- LaBiCu2O2S2 in P4mm: r2SCAN (remark: signs depend on the cell's orientation) piezoelectric stress coefficient (e15) -1.86 C/m², piezoelectric stress coefficient (e31) -0.41 C/m², piezoelectric stress coefficient (e33) -0.61 C/m²
- FeCoNiF6 in P4_2nm, at a temperature of 300 K: r2SCAN+U lattice thermal conductivity within one 100 nm grain (a) 6.0 W/(m K), lattice thermal conductivity within one 100 nm grain (b) 6.0 W/(m K), lattice thermal conductivity within one 100 nm grain (c) 8.2 W/(m K)
- RbErO2 in R-3m: r2SCAN electronic permittivity 3.45, ionic permittivity 10.6, refractive index 1.86, birefringence 0.094, reflectance below the gap 0.090, electronic polarisability 7.12 Å³ per formula unit
- ZnSnSbAs in R3m: HSE06+SOC undoped Seebeck coefficient (a, 300 K) 134 μV/K, undoped Seebeck coefficient (a, 600 K) 3 μV/K, undoped Seebeck coefficient (a, 900 K) -24 μV/K, undoped Seebeck coefficient (c, 300 K) -478 μV/K, undoped Seebeck coefficient (c, 600 K) -314 μV/K, undoped Seebeck coefficient (c, 900 K) -252 μV/K